First-principles data

[HSE06+D3(BJ)] stibioclaudetite (SbAsO3), Zn substituting for Sb (ZnSb), substitution level 1/8: energy of substitution = 1.99 eV
[SevenNet-0 (machine-learned potential)] rhombohedral sodium niobate (R3c), Cd substituting for Na (CdNa), substitution level 1/8: energy of substitution = 2.06 eV
[OFR2] modified-fluorite ruthenium dioxide, Au substituting for Ru (AuRu), substitution level 1/16 (remark: doubtful: it includes the strain energy of another functional's geometry): energy of substitution = 3.45 eV
[DFT-PBEsol] BaCu6SeTe6 (P2), Bi substituting for Te (site 2 of 4), 1 in 12: energy of substitution = 0.86 eV
[TM] L10 VIr (P4/mmm), Mo substituting for vanadium (Mo_V), substitution level 1/16 (remark: doubtful: it includes the strain energy of another functional's geometry): energy of substitution = 0.48 eV
[DFT-HSE06] H3Sn2PCO3Cl2 (P-1), N substituting for C (NC), substitution level 1/4 (remark: doubtful: it includes the strain energy of another functional's geometry): energy of substitution = 1.43 eV
[DFT-r2SCAN] Y3Al4Ge2 (yttrium aluminum germanide) (P31m), Sb substituting for Ge (SbGe), substitution level 1/6: energy of substitution = 0.31 eV
[DFT-PBEsol] intermetallic HfPd9Zn2 (P4/mmm), Ag substituting for Pd (AgPd) (site 2 of 4), substitution level 1/36: energy of substitution = 0.12 eV